transition-state theory on HSE06-D3(BJ)//r2SCAN+rVV10 run on a-TiO2 with a surface OH coverage of 4.1 per nm², reaction O-H* + Hf(NO3)4 → O-Hf(NO3)3* + HNO3, surface cell area 1.46 nm², p = 10 Pa (remark: not checked against measurements; one patch of a glass that a learned potential made) finished: E_a for desorption of the gaseous product (Arrhenius, 250 °C) = 0.74 eV, common logarithm of k_des in s⁻¹ for the volatile product at 250 °C = 11.1
transition-state theory on r2SCAN+rVV10 run on β-Si3N4(0001) slab with surface densities of 6.0 nm⁻² for Cl and 6.0 nm⁻² for NH, reaction Cl* + BuSH → SBu* + HCl (BuSH = butanethiol), surface cell area 1.50 nm², p = 10 Pa (remark: not checked against measurements) finished: E_a for desorption of the gaseous product (Arrhenius, 250 °C) = 0.15 eV, log10 A (s⁻¹) for desorption of the gaseous product at 250 °C = 14.2, common logarithm of k_des in s⁻¹ for the volatile product at 250 °C = 12.8
transition-state theory on HSE06-D3(BJ)//r2SCAN+rVV10 run on a-SiO2 with a surface OH coverage of 4.1 per nm², reaction O-H* + Ta(NtBu)(NMe2)3 → O-Ta(NtBu)(NMe2)2* + HNMe2 (Ta(NtBu)(NMe2)3 = (tert-butylimido)tris(dimethylamido)tantalum), surface cell area 1.45 nm², p = 10 Pa (remark: not checked against measurements; one patch of a glass that a learned potential made; the slab has a lower form) finished: E_a for desorption of the gaseous product (Arrhenius, 250 °C) = 0.54 eV, common logarithm of k_des in s⁻¹ for the volatile product at 250 °C = 13.0
transition-state theory on rev-vdW-DF2//r2SCAN+rVV10 run on bare Mo(110) surface, reaction C2H5O* + H2O → EtOH + OH* at a full inhibitor layer of ethanol (bound by EtOH → C2H5O* + ½ H2; 5.9 per nm²), surface cell area 1.54 nm², p = 10 Pa (remark: r2SCAN+rVV10 missed its lab check on layers' densities and losses; the reference surface relaxed to a lower form) finished: E_a for desorption of the gaseous product (Arrhenius, 250 °C) = 0.70 eV, common logarithm of k_des in s⁻¹ for the volatile product at 250 °C = 11.1
transition-state theory on rev-vdW-DF2//r2SCAN+rVV10 run on a-Ta2O5 with a surface OH coverage of 4.7 per nm², reaction C5H13O3Si* + H* → C5H14O3Si at a full inhibitor layer of trimethoxy(propyl)silane (bound by Si(nPr)(OMe)3 + H* → SiC5H13O2* + CH4O; 1.6 per nm²), simulation cell cross-section 1.27 nm² (remark: r2SCAN+rVV10 missed its lab check on layers' densities and losses; one patch of a glass that a learned potential made; other bonds change too; the slab has a lower form) finished: E_a for desorption of the gaseous product (Arrhenius, 250 °C) = 1.47 eV, common logarithm of k_des in s⁻¹ for the volatile product at 250 °C = 7.0
transition-state theory on HSE06-D3(BJ)//r2SCAN+rVV10 run on Cu2O(100) with 5.6 bridging OH per nm² (a model of copper's native oxide), reaction O-H* + AlMe2(OiPr) → O-AlMe2* + iPrOH (AlMe2(OiPr) = isopropoxodimethylaluminium), 1.43 nm² cell, gas at 10 Pa (remark: not checked against measurements) finished: E_a for desorption of the gaseous product (Arrhenius, 250 °C) = 1.19 eV, common logarithm of k_des in s⁻¹ for the volatile product at 250 °C = 5.9
transition-state theory on HSE06-D3(BJ)//r2SCAN+rVV10 run on a-Al2O3 with a surface OH coverage of 7.2 per nm², reaction O-H* + ZnEt2 → O-ZnEt* + C2H6 (ZnEt2 = diethylzinc), surface cell area 1.11 nm², p = 10 Pa (remark: not checked against measurements; one patch of a glass that a learned potential made; the slab has a lower form) finished: E_a for desorption of the gaseous product (Arrhenius, 250 °C) = 0.21 eV, common logarithm of k_des in s⁻¹ for the volatile product at 250 °C = 12.9
transition-state theory on r2SCAN+rVV10 run on model of the native oxide film on cobalt, wurtzite CoO(0001) with bridging OH at a surface density of 5.7 nm⁻², reaction C5H7O2* + H2O → Hacac + OH* at a full inhibitor layer of acetylacetone (enol) (bound by Hacac + OH* → C5H7O2* + H2O; 2.8 per nm²), surface cell area 1.40 nm², p = 10 Pa (remark: this method missed its lab check on layers' densities and losses) finished: E_a for desorption of the gaseous product (Arrhenius, 250 °C) = 0.61 eV, log10 A (s⁻¹) for desorption of the gaseous product at 250 °C = 18.5, common logarithm of k_des in s⁻¹ for the volatile product at 250 °C = 12.5
transition-state theory on rev-vdW-DF2//r2SCAN+rVV10 run on bare Co(0001) surface, reaction C6H6N* + H2O → aniline + OH* at a full inhibitor layer of aniline (bound by aniline → C6H6N* + ½ H2; 2.0 per nm²), surface cell area 1.47 nm², p = 10 Pa (remark: r2SCAN+rVV10 missed its lab check on layers' densities and losses; the reference surface isn't in its lowest form; with estimated vibrations) finished: E_a for desorption of the gaseous product (Arrhenius, 250 °C) = 1.34 eV, common logarithm of k_des in s⁻¹ for the volatile product at 250 °C = 6.1
transition-state theory on rev-vdW-DF2//r2SCAN+rVV10 run on bare NiAl(110), reaction [C6H6N]* + HfCl4 → Cl* + [C6H6N]HfCl3 at a full inhibitor layer of aniline (bound by aniline → C6H6N* + ½ H2; 4.3 per nm²), less one molecule per cell,, 0.92 nm² cell, gas at 10 Pa (remark: not checked against measurements; with estimated vibrations) finished: E_a for desorption of the gaseous product (Arrhenius, 250 °C) = 0.90 eV, common logarithm of k_des in s⁻¹ for the volatile product at 250 °C = 9.2
transition-state theory on HSE06-D3(BJ)//r2SCAN+rVV10 run on a-HfO2 with a surface OH coverage of 6.7 per nm², reaction O-H* + Ru(EtCp)2 → O-Ru(EtCp)* + EtCpH (Ru(EtCp)2 = bis(ethylcyclopentadienyl)ruthenium) at a full inhibitor layer of trimethoxy(propyl)silane (bound by Si(nPr)(OMe)3 + H* → SiC5H13O2* + CH4O; 2.5 per nm²), less one molecule per cell,, surface cell area 1.19 nm², p = 10 Pa (remark: not checked against measurements; a surface atom is drawn up, over an unknown barrier; one patch of a glass that a learned potential made; the separated products may be too high; with estimated vibrations) finished: E_a for desorption of the gaseous product (Arrhenius, 250 °C) = 1.17 eV, common logarithm of k_des in s⁻¹ for the volatile product at 250 °C = 7.4
transition-state theory on HSE06-D3(BJ)//r2SCAN+rVV10 run on (3 NH2 + 1 NH3) per 4 top Al atoms on AlN(0001), reaction N-H* + Hf(MeCp)2Me(OMe) → N-Hf(MeCp)2(OMe)* + CH4 (Hf(MeCp)2Me(OMe) = methoxo(methyl)bis(methylcyclopentadienyl)hafnium), surface cell area 1.00 nm², p = 10 Pa (remark: not checked against measurements; the polar slab has an unscreened field) finished: E_a for desorption of the gaseous product (Arrhenius, 250 °C) = 0.15 eV, common logarithm of k_des in s⁻¹ for the volatile product at 250 °C = 11.9
transition-state theory on optB88-vdW//r2SCAN+rVV10 run on clean TiN(100) surface, reaction C2H3O2* → CH3* + CO2 at a full inhibitor layer of acetic acid (bound by AcOH → C2H3O2* + ½ H2; 5.6 per nm²), simulation cell cross-section 1.78 nm² (remark: r2SCAN+rVV10 missed its lab check on layers' densities and losses; with estimated vibrations) finished: E_a for desorption of the gaseous product (Arrhenius, 250 °C) = 0.58 eV, common logarithm of k_des in s⁻¹ for the volatile product at 250 °C = 10.5